DFT results

r2SCAN meta-GGA predicts that TaMnSi$_2$ [Cmcm] has an enthalpy of formation of -0.20 eV per atom.